Calculated properties

With DFT (r2SCAN), we obtain for a Ga atom (bonded to 4 O; 2.79 Å from the defect) at interstitial H (charge -1; as a hydroxyl; nearest metals Ga at 2.4 Å, Ga at 2.5 Å, Zn at 2.5 Å, Ga at 2.8 Å and In at 2.8 Å) in InGaZnO4 (amorphous, quench rate = 3 K/ps) (remark: not checked against measurements; a learned potential made the glass; the structure isn't a minimum in HSE06; metals trap two of the electrons, and in HSE06 such forms are almost never as stable as charge +1; includes a lasting rearrangement of the glass; without the cell's charged background, about 0.2 eV higher per unit of positive charge; with the core hole its sign may differ) a ΔEB(Ga 1s, initial state) with respect to the pristine-film Ga average of -0.15 eV and an initial-state ΔBE(Ga 1s) vs. the same atom without the defect of 0.01 eV.